Within PBEsol on HSE06 geometries, a defect pair of a carbon-on-silicon antisite defect and a fluorine dopant on a carbon site in 4H-silicon carbide (4H polytype, charge +2, spin 1/2, on the hexagonal site of Si and the quasi-cubic site of C, about Cs symmetry, nucleus: C with 3 C at 1.56 to 1.57 Å, part of the defect and with the most spin) is found to have an isotropic HFCC for ¹³C of 54.5 MHz, an axial component b of the carbon-13 hyperfine tensor (A∥ = a + 2b) of 42.5 MHz and an atomic spin population (Voronoi partitioning) of 0.403 electrons.